DFT results

formula & system & theory & remark & result \\
\hline
amorphous In-Ga-O with In:Ga = 3:1 & O atom (bonded to 3 In and 1 Ga; 2.91 Å from the defect) at an O vacancy holding one H (charge +1; as H on metal; the missing O was bonded to 2 In and 2 Ga; nearest metals Ga at 1.9 Å, In at 2.3 Å, Ga at 2.4 Å, In at 2.5 Å and Ga at 3.4 Å) & HSE06 on r2SCAN geometries & such values missed their lab check; a learned potential made the glass; the structure isn't a minimum in HSE06; includes a lasting rearrangement of the glass; the sign means little, as η is near 1 & ¹⁷O NMR quadrupolar coupling parameter C_Q -3.01 MHz \\
amorphous multicomponent oxide with In, Ga and Zn cations in a mole ratio of 4:1:1 & O atom (bonded to 2 In and 1 Ga; 3.64 Å from the defect) at an O vacancy (charge 0; the missing O was bonded to 4 In; nearest metals In at 1.9 Å, In at 2.2 Å, In at 2.3 Å, In at 2.7 Å and In at 3.9 Å) & HSE06 on r2SCAN geometries & such values missed their lab check; a learned potential made the glass & ¹⁷O NMR quadrupolar coupling parameter C_Q 6.28 MHz \\
amorphous Ga-Zn-O with Ga:Zn = 5:1 & O atom (bonded to 3 Ga; 3.07 Å from the defect) at an O vacancy holding one H (charge -1; as H on metal; the missing O was bonded to 3 Ga; nearest metals Ga at 1.5 Å, Ga at 1.5 Å, Ga at 1.8 Å, Ga at 3.3 Å and Ga at 3.5 Å) & LAK on r2SCAN geometries & such values missed their lab check; a learned potential made the glass; metals trap two of the electrons & ¹⁷O NMR quadrupolar coupling parameter C_Q 5.47 MHz \\
amorphous In-Ga oxide (In:Ga = 1:5) & O atom (neighbours Ga at 1.81 Å (which has 4 O), Ga at 1.84 Å (4 O), Ga at 2.04 Å (3 O); 2.94 Å from the defect) at an O vacancy (charge 0; the missing O was bonded to 4 Ga; nearest metals Ga at 1.5 Å, Ga at 2.0 Å, Ga at 2.3 Å, Ga at 2.4 Å and Ga at 3.3 Å) & LAK on r2SCAN geometries & such values missed their lab check; a learned potential made the glass & ¹⁷O NMR quadrupolar coupling parameter C_Q 5.39 MHz; quadrupolar asymmetry parameter η$_Q$ 0.74 \\
amorphous In-Zn-O with In:Zn = 5:1 & O atom (bonded to 3 In; 3.46 Å from the defect) at an O vacancy holding one H (charge -1; as H on metal; the missing O was bonded to 3 In; nearest metals In at 1.7 Å, In at 1.9 Å, In at 2.3 Å, Zn at 3.0 Å and In at 3.8 Å) & DFT (r2SCAN) & such values missed their lab check; a learned potential made the glass; it may ionize in a larger cell; metals trap two of the electrons, and in HSE06 such forms are almost never as stable as charge +1 & ¹⁷O NMR quadrupolar coupling parameter C_Q 5.22 MHz; quadrupolar asymmetry parameter η$_Q$ 0.28 \\
amorphous In-Zn oxide (In:Zn = 1:1) & O atom (bonded to 4 Zn; 3.40 Å from the defect) at an O vacancy with one H 2.3 Å away (charge -1; as H on metal; the missing O was bonded to 1 In and 3 Zn; the metals nearest to the vacant site are In at 1.9 Å, Zn at 2.0 Å, Zn at 2.2 Å, Zn at 2.2 Å and In at 3.0 Å) & HSE06 on r2SCAN geometries & such values missed their lab check; a learned potential made the glass; it may ionize in a larger cell; metals trap two of the electrons, and in HSE06 such forms are almost never as stable as charge +1 & ¹⁷O NMR quadrupolar coupling parameter C_Q 3.05 MHz \\
Ga$_2$O$_3$ (amorphous) & O atom (bonded to 3 Ga; 3.64 Å from the defect) at an O vacancy (charge +2; the missing O was bonded to 3 Ga; nearest metals Ga at 2.1 Å, Ga at 2.1 Å, Ga at 2.2 Å, Ga at 3.1 Å and Ga at 3.1 Å) & LAK on r2SCAN geometries & such values missed their lab check; a learned potential made the glass & ¹⁷O NMR quadrupolar coupling parameter C_Q 4.88 MHz \\
amorphous Ga-Zn-O with Ga:Zn = 1:1 & O atom (neighbours Ga at 1.83 Å (which has 4 O), Ga at 1.85 Å (3 O), Zn at 1.99 Å (4 O); 3.44 Å from the defect) at an O vacancy holding one H (charge -1; as H on metal; the missing O was bonded to 2 Ga and 1 Zn; nearest metals Ga at 1.4 Å, Ga at 2.0 Å, Zn at 2.0 Å, Ga at 3.3 Å and Ga at 3.5 Å) & LAK on r2SCAN geometries & such values missed their lab check; a learned potential made the glass; metals trap two of the electrons; includes a lasting rearrangement of the glass & ¹⁷O NMR quadrupolar coupling parameter C_Q 3.62 MHz; quadrupolar asymmetry parameter η$_Q$ 0.19 \\